{"compound": "amorphous Ga-Zn oxide (Ga:Zn = 5:1)", "system": "Ga atom (neighbours O at 1.87, 1.88, 1.98, 1.99 and 2.01 Å; nearest metal Ga at 2.71 Å; 4.67 Å from the defect) at an O vacancy holding one H (charge 0; as H on metal; the missing O was bonded to 3 Ga and 1 Zn; nearest metals Ga at 1.6 Å, Ga at 1.9 Å, Ga at 2.3 Å, Zn at 2.7 Å and Ga at 3.4 Å)", "method": "r2SCAN meta-GGA", "remark": "a learned potential made the glass; this form is never the stable one in HSE06", "s-orbital spin population in the atom's PAW sphere [electrons]": 0.001, "atomic p spin population (PAW sphere) [electrons]": 0.001, "d-orbital spin population in the atom's PAW sphere [electrons]": 0.000}
{"compound": "Ga2O3 in the amorphous state", "system": "Ga atom (neighbours O at 1.87, 1.90, 1.97, 2.02 and 2.07 Å; nearest metal Ga at 2.96 Å; 4.14 Å from the defect) at an O vacancy (charge +1; the missing O was bonded to 3 Ga; nearest metals Ga at 1.7 Å, Ga at 2.0 Å, Ga at 2.3 Å, Ga at 3.1 Å and Ga at 3.2 Å)", "method": "HSE06 on r2SCAN geometries", "remark": "a learned potential made the glass; this form is never the stable one in HSE06", "s-orbital spin population in the atom's PAW sphere [electrons]": 0.003, "atomic p spin population (PAW sphere) [electrons]": 0.002, "d-orbital spin population in the atom's PAW sphere [electrons]": 0.000}
{"compound": "amorphous 1:3:2 indium-gallium-zinc oxide", "system": "Zn atom (neighbours O at 2.00, 2.06, 2.13 and 2.17 Å; H at 1.85 Å; nearest metal Ga at 3.01 Å; 1.85 Å from the defect) at interstitial H (charge 0; as H on metal; nearest metals Zn at 1.9 Å, Zn at 2.5 Å, Ga at 2.5 Å, Zn at 2.7 Å and Ga at 3.0 Å)", "method": "LAK on r2SCAN geometries", "remark": "a learned potential made the glass; the structure isn't a minimum in HSE06; this form is never the stable one in HSE06", "s-orbital spin population in the atom's PAW sphere [electrons]": -0.004, "atomic p spin population (PAW sphere) [electrons]": 0.012, "d-orbital spin population in the atom's PAW sphere [electrons]": 0.049}
{"compound": "amorphous In-Zn mixed oxide with a molar In-to-Zn ratio of 1:5", "system": "Zn atom (neighbours O at 1.92, 1.99 and 1.99 Å; H at 1.78 Å; nearest metal Zn at 2.83 Å; 1.78 Å from the defect) at interstitial H (charge 0; as H on metal; nearest metals Zn at 1.6 Å, Zn at 1.8 Å, In at 2.7 Å, Zn at 2.9 Å and Zn at 2.9 Å)", "method": "LAK on r2SCAN geometries", "remark": "a learned potential made the glass; the structure isn't a minimum in HSE06; this form is never the stable one in HSE06", "s-orbital spin population in the atom's PAW sphere [electrons]": -0.004, "atomic p spin population (PAW sphere) [electrons]": 0.010, "d-orbital spin population in the atom's PAW sphere [electrons]": 0.032}
{"compound": "amorphous InGaZnO4 of low density (5.53 g/cm³)", "system": "In atom (neighbours O at 2.10, 2.10, 2.19, 2.21, 2.22 and 2.35 Å; nearest metal In at 3.23 Å; 4.65 Å from the defect) at an O vacancy holding one H (charge 0; as H on metal; the missing O was bonded to 2 In and 1 Zn; nearest metals In at 1.9 Å, In at 2.3 Å, Zn at 2.4 Å, In at 3.2 Å and Zn at 3.3 Å)", "method": "LAK on r2SCAN geometries", "remark": "a learned potential made the glass; this form is never the stable one in HSE06", "s-orbital spin population in the atom's PAW sphere [electrons]": 0.002, "atomic p spin population (PAW sphere) [electrons]": 0.000, "d-orbital spin population in the atom's PAW sphere [electrons]": 0.001}
{"compound": "amorphous Ga-Zn mixed oxide with a molar Ga-to-Zn ratio of 2:1", "system": "O atom (neighbours Ga at 1.89 Å (which has 3 O), Ga at 1.92 Å (4 O), Ga at 1.92 Å (4 O); 2.55 Å from the defect) at an O vacancy (charge +1; the missing O was bonded to 2 Ga and 1 Zn; nearest metals Ga at 1.4 Å, Ga at 1.8 Å, Zn at 2.6 Å, Ga at 3.5 Å and Zn at 3.6 Å)", "method": "LAK on r2SCAN geometries", "remark": "a learned potential made the glass; this form is never the stable one in HSE06", "s-orbital spin population in the atom's PAW sphere [electrons]": 0.006, "atomic p spin population (PAW sphere) [electrons]": 0.063}
{"compound": "amorphous 2:1:3 indium-gallium-zinc oxide", "system": "O atom (neighbours Zn at 1.96 Å (which has 4 O), In at 2.06 Å (5 O), In at 2.20 Å (6 O), In at 2.23 Å (4 O); 2.74 Å from the defect) at an O vacancy (charge +1; the missing O was bonded to 2 In and 2 Zn; nearest metals Zn at 2.0 Å, In at 2.0 Å, In at 2.4 Å, Zn at 2.8 Å and In at 3.4 Å)", "method": "HSE06 on r2SCAN geometries", "remark": "a learned potential made the glass; it may ionize in a larger cell; this form is never the stable one in HSE06", "s-orbital spin population in the atom's PAW sphere [electrons]": 0.007, "atomic p spin population (PAW sphere) [electrons]": 0.052}
{"compound": "amorphous 2:1:1 indium-gallium-zinc oxide", "system": "Zn atom (neighbours O at 1.97, 2.01, 2.03 and 2.18 Å; nearest metal Ga at 2.98 Å; 2.59 Å from the defect) at interstitial H (charge 0; as H on metal; nearest metals Ga at 1.9 Å, Zn at 2.6 Å, Ga at 2.7 Å, Ga at 2.8 Å and In at 2.9 Å)", "method": "r2SCAN meta-GGA", "remark": "a learned potential made the glass; this form is never the stable one in HSE06", "s-orbital spin population in the atom's PAW sphere [electrons]": -0.002, "atomic p spin population (PAW sphere) [electrons]": -0.003, "d-orbital spin population in the atom's PAW sphere [electrons]": 0.001}
{"compound": "amorphous 1:3:6 indium-gallium-zinc oxide", "system": "O atom (neighbours Ga at 1.83 Å (which has 3 O), Ga at 2.04 Å (5 O), In at 2.17 Å (5 O), Zn at 2.39 Å (5 O); 3.08 Å from the defect) at an O vacancy (charge +1; the missing O was bonded to 2 Ga and 1 Zn; nearest metals Ga at 1.7 Å, Ga at 1.8 Å, Zn at 2.6 Å, Zn at 3.2 Å and Ga at 3.3 Å)", "method": "r2SCAN meta-GGA", "remark": "a learned potential made the glass; this form is never the stable one in HSE06", "s-orbital spin population in the atom's PAW sphere [electrons]": 0.002, "atomic p spin population (PAW sphere) [electrons]": 0.066}
{"compound": "amorphous 1:1:4 indium-gallium-zinc oxide", "system": "In atom (neighbours O at 2.13, 2.14, 2.18, 2.25, 2.30 and 2.64 Å; nearest metal Zn at 2.88 Å; 4.76 Å from the defect) at an O vacancy (charge +1; the missing O was bonded to 1 Ga and 2 Zn; nearest metals Zn at 1.8 Å, Ga at 1.9 Å, Zn at 2.3 Å, Zn at 3.5 Å and Zn at 3.6 Å)", "method": "HSE06 on r2SCAN geometries", "remark": "a learned potential made the glass; this form is never the stable one in HSE06", "s-orbital spin population in the atom's PAW sphere [electrons]": 0.001, "atomic p spin population (PAW sphere) [electrons]": 0.000, "d-orbital spin population in the atom's PAW sphere [electrons]": 0.000}
{"compound": "amorphous Ga-Zn mixed oxide with a molar Ga-to-Zn ratio of 1:5", "system": "Zn atom (neighbours O at 1.98, 2.03, 2.06 and 2.08 Å; H at 1.80 Å; nearest metal Zn at 2.86 Å; 1.8 Å from the defect) at interstitial H (charge 0; as H on metal; nearest metals Zn at 1.7 Å, Zn at 1.8 Å, Zn at 3.0 Å, Zn at 3.2 Å and Zn at 3.3 Å)", "method": "HSE06 on r2SCAN geometries", "remark": "a learned potential made the glass; this form is never the stable one in HSE06", "s-orbital spin population in the atom's PAW sphere [electrons]": -0.009, "atomic p spin population (PAW sphere) [electrons]": 0.000, "d-orbital spin population in the atom's PAW sphere [electrons]": 0.049}
{"compound": "amorphous 5:1:6 indium-gallium-zinc oxide", "system": "O atom (neighbours Ga at 1.80 Å (which has 3 O), Zn at 2.08 Å (5 O), Zn at 2.13 Å (4 O); 2.07 Å from the defect) at an O vacancy (charge +1; the missing O was bonded to 1 In, 1 Ga and 2 Zn; nearest metals Ga at 1.6 Å, In at 2.1 Å, Zn at 2.2 Å, Zn at 2.9 Å and Zn at 2.9 Å)", "method": "LAK on r2SCAN geometries", "remark": "a learned potential made the glass; it may ionize in a larger cell; this form is never the stable one in HSE06", "s-orbital spin population in the atom's PAW sphere [electrons]": 0.005, "atomic p spin population (PAW sphere) [electrons]": 0.088}